Simulation summary

r²SCAN-L predicts that neutral titanium on the strontium site (Ti_Sr) (site 1 of 2) in O9SnSr3Ti2 (P-3m1, No. 164) (simulation box of 30 atoms) (remark: doubtful: the cell's symmetry or starting geometry may have kept it from a lower structure) has a calculated width of the largest electronic gap close to E_F of 1.863 eV and a calculated electronic gap between occupied and empty levels of 0.000 eV.
PBE0 gives N substituting for P (site 1 of 2) in GaAlPSb (Pm) (1 in 8) (remark: doubtful) a calculated width of the largest electronic gap close to E_F of 1.230 eV and a calculated electronic gap between occupied and empty levels of 1.230 eV.
HSE06 predicts that a neutral vacancy on the nitrogen sublattice (V_N) (next to 2 Co) in Ca2CoCuN2 (Pmmm, No. 47) (simulation box of 24 atoms) has a calculated width of the largest electronic gap close to E_F of 1.166 eV and a calculated electronic gap between occupied and empty levels of 0.000 eV.
PBEsol predicts that ordered Mg0.25Cd0.75Se0.75Te0.25 (P3m1, No. 156) has a calculated width of the largest electronic gap close to E_F of 0.299 eV and a calculated electronic gap between occupied and empty levels of 0.299 eV.
HSE06 predicts that S2Sn (Fd-3m, No. 227) has a calculated width of the largest electronic gap close to E_F of 2.091 eV and a calculated electronic gap between occupied and empty levels of 2.091 eV. Measurements on S2Sn (CdI2 type, P-3m1) find a band gap of 2.22 eV (single crystal, 300 K, indirect, allowed transitions, optical absorption).
HSE06 gives oxygen-site fluorine (F_O) in rutile-type O2Zr (P42/mnm, No. 136) (F doping level: 12.5%) a calculated width of the largest electronic gap close to E_F of 3.874 eV, a calculated electronic gap between occupied and empty levels of 0.794 eV, a net spin magnetization integrated over the cell of 1 Bohr magnetons and a maximum spin magnetic moment on a single atom of 0.360 Bohr magnetons. Experimentally, undoped O2Zr (phase not stated) has a band gap of 5.8 eV.
r2SCAN gives Ag2F2SeSr2Te (P4mm, No. 99) a calculated width of the largest electronic gap close to E_F of 1.517 eV and a calculated electronic gap between occupied and empty levels of 1.517 eV.
r²SCAN+rVV10 gives cesium-site barium (Ba_Cs) in CoCs2FS2 (P-3m1, No. 164) (site fraction 1/8) (remark: doubtful: the cell isn't fully relaxed) a calculated width of the largest electronic gap close to E_F of 0.642 eV and a calculated electronic gap between occupied and empty levels of 0.642 eV.
TM predicts that hafnium-site niobium (Nb_Hf) in Ag2Cs2HfSe4 (C222, No. 21) (site fraction 1/4) has a calculated width of the largest electronic gap close to E_F of 1.572 eV and a calculated electronic gap between occupied and empty levels of 0.213 eV.
HSE06 gives Cl substituting for S (next to 3 Mg and 1 Zn) in MgZn2S3 (P63mc) (4.17% Cl) a calculated width of the largest electronic gap close to E_F of 3.334 eV and a calculated electronic gap between occupied and empty levels of 0.000 eV.
HSE06 gives Ge2LaNbO8 (I-4, No. 82) a calculated width of the largest electronic gap close to E_F of 4.133 eV and a calculated electronic gap between occupied and empty levels of 4.133 eV.
HSE06 gives a neutral vacancy on the arsenic sublattice (V_As) (site 1 of 4) in AlAs4Ga6P3 (Cm, No. 8) (simulation box of 42 atoms) a calculated width of the largest electronic gap close to E_F of 0.299 eV, a calculated electronic gap between occupied and empty levels of 0.000 eV and a maximum spin magnetic moment on a single atom of 0.142 Bohr magnetons.
HSE06 gives neutral mercury on the zinc site (Hg_Zn) in ordered Hg0.5Zn0.5S (R3m, No. 160) (simulation box of 28 atoms) a calculated width of the largest electronic gap close to E_F of 1.320 eV and a calculated electronic gap between occupied and empty levels of 1.320 eV.
PBEsol0 gives silicon-site boron (B_Si) in CdN2Si (I-42d, No. 122) (site fraction 1/8) (remark: doubtful: a hybrid seldom loses a moment, so this one has probably kept a false state from its start) a calculated width of the largest electronic gap close to E_F of 2.823 eV, a calculated electronic gap between occupied and empty levels of 0.000 eV, a net spin magnetization integrated over the cell of 0.000 Bohr magnetons and a maximum spin magnetic moment on a single atom of 0.000 Bohr magnetons.
HSE06 predicts that GeIn6N8Zn (Pm, No. 6) has a calculated width of the largest electronic gap close to E_F of 0.888 eV and a calculated electronic gap between occupied and empty levels of 0.888 eV.
HSE06 gives La2O9SiTi2 (C2/m, No. 12) a calculated width of the largest electronic gap close to E_F of 4.244 eV and a calculated electronic gap between occupied and empty levels of 4.244 eV.
HSE06 gives the neutral potassium self-interstitial (K_i) in CdCsF5K2 (Immm, No. 71) (simulation box of 36 atoms) a calculated width of the largest electronic gap close to E_F of 6.138 eV and a calculated electronic gap between occupied and empty levels of 0.000 eV.
HSE06 predicts that a neutral vacancy on the phosphorus sublattice (V_P) (site 1 of 3) in ordered In0.875Ga0.125P0.375As0.625 (P1, No. 1) (simulation box of 32 atoms) has a calculated width of the largest electronic gap close to E_F of 0.492 eV and a calculated electronic gap between occupied and empty levels of 0.000 eV.
GW (G₀W₀@r²SCAN) predicts that ordered ZnS0.25Se0.25Te0.5 (R3m, No. 160) has a calculated width of the largest electronic gap close to E_F of 1.452 eV and a calculated electronic gap between occupied and empty levels of 1.452 eV.
GFN1-xTB (tight binding) gives titanium-site tantalum (Ta_Ti) (site 3 of 3) in O7PbTi3 (P21/m, No. 11) (site fraction 1/12) a calculated width of the largest electronic gap close to E_F of 1.453 eV and a calculated electronic gap between occupied and empty levels of 0.000 eV.
MGGAC gives aluminum-site rhenium (Re_Al) (4-fold site) in rhombohedral Al4C3 (site fraction 1/28) a calculated width of the largest electronic gap close to E_F of 1.106 eV and a calculated electronic gap between occupied and empty levels of 0.990 eV. Measurements on undoped Al4C3 (R-3m) find a band gap of 3.0 eV (approximate value).
evGW0@r²SCAN predicts that As2Ni2O8Sr (R-3, No. 148) has a calculated width of the largest electronic gap close to E_F of 4.774 eV and a calculated electronic gap between occupied and empty levels of 4.774 eV.
PBEsol gives Ga2S2Te (I41md, No. 109) a calculated width of the largest electronic gap close to E_F of 1.983 eV and a calculated electronic gap between occupied and empty levels of 1.983 eV.
HSE06 predicts that Sb substituting for Se in Cu2CdSiSe4 (I-42m) (1 in 16) has a calculated width of the largest electronic gap close to E_F of 0.774 eV and a calculated electronic gap between occupied and empty levels of 0.000 eV.